{"compound": "HSbZr", "space_group": "P4/nmm", "method": "r2SCAN+rVV10", "ρ [g/cm3]": 7.53, "E_compound − E_competing phases [meV per atom]": 109, "energy of cohesion [eV per atom]": 4.37, "N(EF) [per eV per atom]": 0.26}
{"compound": "ScGaS3", "space_group": "R-3m", "method": "HSE06+D3", "enthalpy of formation [eV per atom]": -1.5}